Computed values

At the HISS level, the (110) Al2 Cu1 Ni1 Ru1 surface in #107 (6.3 Å thick film) shows a work function Φ of 4.83 eV.

At the WC level, a (110)-oriented slab of ordered PdIn₀.₅Al₀.₅ (thickness ≈ 9 Å) shows a work function Φ of 4.67 eV.

At the optPBE-vdW level, a 2D sheet of P1 S19 Te4 Zr12 shows a work function Φ of 6.25 eV.

At the r²SCAN+D3(BJ) level, the (101) La1 Rh1 Sb2 surface in #129 (12.0 Å thick film) shows a work function Φ of 4.13 eV.

At the GGA-PBEsol level, the (110) surface of TiW in Cmme (5.1 Å film) shows a work function Φ of 3.94 eV.

At the HSE06 hybrid DFT level, the (101) Ge1 S1 Y1 surface in #129 (10.3 Å thick film) (remark: doubtful) shows a work function Φ of 4.27 eV.

According to SOGGA, the (010) Fe1 Pd5 surface in #65 (22.9 Å thick film) has a work function Φ of 4.94 eV.

According to HSE06 hybrid DFT, the (0001) surface of In2Se in P-3m1 (11.1 Å film) has a work function Φ of 3.51 eV.

According to HSEsol, the (11-20) Co1 Pt2 Rh1 surface in #166 (6.7 Å thick film) (remark: doubtful) has a work function Φ of 4.84 eV.

According to GGA-PBEsol, the (001) surface of Pd2AuCu2 in C2/m (12.9 Å film) has a work function Φ of 4.73 eV.

At the r²SCAN+rVV10 level, the (010) Ag1 Co1 La2 surface in #11 (6.7 Å thick film) shows a work function Φ of 2.73 eV.

At the r2SCAN meta-GGA level, the (110) Ir1 Pt1 Rh2 surface in #123 (3.8 Å thick film) shows a work function Φ of 5.57 eV.

According to GGA-PBEsol, the (101) Hf1 Pd4 Zn5 surface in #123 (6.0 Å thick film) has a work function Φ of 4.37 eV.

At the GGA-PBEsol level, a 2D sheet of Pt3 Se7 Ta1 Te1 (remark: doubtful) shows a work function Φ of 4.61 eV.

According to GGA-PBEsol, the (100) Ag1 Ga1 La6 surface in #139 (10.6 Å thick film) has a work function Φ of 2.96 eV.

At the GGA-PBEsol level, the (110) Ga6 La2 Ni1 surface in #225 (12.5 Å thick film) shows a work function Φ of 3.96 eV.

At the HISS level, the (10-10) Al1 La6 Te2 surface in #189 (7.5 Å thick film) shows a work function Φ of 2.85 eV.

According to r²SCAN+D3(BJ), a 2D sheet of S8 Se2 Ta2 W3 in #8 (2 monolayers) has a work function Φ of 5.58 eV.

According to DFT-LDA, a (010)-oriented slab of Ag1 La2 Si1 (thickness t ≈ 9 Å (ordered-cell indices)) has a work function Φ of 3.17 eV.

At the GGA-PBEsol level, a (100)-oriented slab of La1 P2 Pd1 Rh1 (thickness: approx. 8 Å, indexing: ordered cell, substitution: Y for outermost La) shows a work function Φ of 4.42 eV.

At the PBEsol+SOC level, a (001)-oriented slab of manganese disilicide (MnSi₂) (thickness ≈ 15 Å) shows a work function Φ of 4.60 eV.

At the r2SCAN meta-GGA level, the (100) B2 Cr2 Ni1 surface in #71 (10.6 Å thick film) shows a work function Φ of 4.59 eV.

According to HSE06 hybrid DFT, a 2D sheet of Cr2 Nb1 Se6 in #12 (2 monolayers) has a work function Φ of 6.04 eV.

According to r2SCAN meta-GGA, a (0001) film of NiCu2Al2 (about 10 Å thick (on the ordered crystal's own axes), with Mg for the outermost Al) (remark: doubtful) has a work function Φ of 4.20 eV.